Calculated properties

Crystal, Symmetry, System, Functional, Remark, Result
amorphous SiO2 with 4.1 OH per nm², -, "diethylzinc adsorbed on a full inhibitor layer of (dimethylamino)trimethylsilane (bound by SiMe3(NMe2) + H* → SiC3H9* + C2H7N; 2.8 per nm²), 1.45 nm² cell", rev-vdW-DF2//r²SCAN+rVV10, not checked against measurements; one patch of a glass that a learned potential made; the slab has a lower form, "adsorption energy for molecular (undissociated) adsorption, negative if favorable -0.45 eV"
β-gallium oxide, C2/m, "N_{O}–V_{Ga} pair, charge +3, at a 4-fold site of Ga and a 3-fold site of O, C1 but nearly Cs symmetry, local vibrational mode: the highest of 3", HSE06 at r²SCAN's lattice, "its lab check passed, but had no case like this; the defect's name may not fit its relaxed structure", harmonic vibrational frequency 1166 cm-1
the gas-phase reaction CH3CH(OH)CH2NCH2 → CH2CHCH2NCH2 + H2O, -, -, transition-state theory on ωB97M-V//PBE0-D3(BJ) with Lindemann falloff, this method missed its lab check on main-group rates, "log10(k_uni/s⁻¹) at 300 °C, 100 Pa N₂ buffer gas -11.5"
nitrogen substituting for oxygen in amorphous gallium zinc oxide with Ga:Zn = 5:1, -, "site: O, original bonds: O–Ga 1.81 Å, O–Ga 1.87 Å, O–Ga 1.96 Å", HSE06 (relaxed in HSE06), "a learned potential made the glass; not checked against measurements, and a related check on crystals missed; one site in one model", (+/0) donor level below the conduction band 1.65 eV; (0/-) acceptor level below the conduction band 1.67 eV; (+/-) transition level above the valence band 1.68 eV; (+/0) donor level above the valence band 1.70 eV; (0/-) acceptor level above the valence band 1.67 eV
reaction acac* → CH3C(O)CHC(CH2)O* + H* on Si-terminated CoSi2(111), -, acac: acetylacetonate, RPBE//rev-vdW-DF2, not checked against measurements, ΔrE for separately adsorbed species -0.14 eV
4H-silicon carbide, P6₃mc, "Feᵢ, 4H polytype, charge -1, spin 1/2, about C1 symmetry, nucleus: Si with 4 C at 1.87 to 1.95 Å and 1 Fe at 2.25 Å, 2.25 Å from the atom with the most spin", PBEsol on HSE06 geometries, -, spin density integrated over the atom's Voronoi cell 0.004 electrons
perovskite modification of SrTiO₃, -, "(001) film clamped to the lattice of SrNbO3, space group Ima2, pseudocubic axes a ≤ b", DFT (PBEsol), not checked against measurements; omits the quantum motion that keeps real SrTiO3 non-polar, mean Ti polar displacement along the a axis 0.149 Å; avg. Ti polar shift ∥ b 0.149 Å; mean Ti polar displacement along the c axis 0.000 Å
reaction GeCl₂(OH)(g) + e⁻ → GeCl₂⁺(g) + OH⁻(g) + e⁻, -, -, ωB97M-V//ωB97X-D3(BJ), not checked against measurements, 0 K thermochemical limit for the reaction 10.56 eV